Computed values

formula & symmetry & theory & result \\
\hline
monoclinic MnFe3P2 & #6 & r2SCAN & states at the Fermi level per eV per atom of its element (Mn 3d) 0.41; states at the Fermi level per eV per atom of its element (Fe 3d) 0.59; states at the Fermi level per eV per atom of its element (P 3p) 0.20 \\
triclinic Rb5Np2F12 & #2 & r2SCAN+U & states at the Fermi level per eV per atom of its element (Np 6d) 0.037; states at the Fermi level per eV per atom of its element (Np 5f) 4.29; states at the Fermi level per eV per atom of its element (F 2p) 0.043 \\
monoclinic ZrTaSe4 & #10 & r2SCAN+rVV10 & states at the Fermi level per eV per atom of its element (Zr 4d) 0.52; states at the Fermi level per eV per atom of its element (Ta 5d) 0.98; states at the Fermi level per eV per atom of its element (Se 4p) 0.13 \\
rhombohedral MgIn3Ga3 & #148 & r2SCAN & states at the Fermi level per eV per atom of its element (In 5s) 0.13; states at the Fermi level per eV per atom of its element (In 5p) 0.28; states at the Fermi level per eV per atom of its element (Ga 4s) 0.12; states at the Fermi level per eV per atom of its element (Ga 4p) 0.29 \\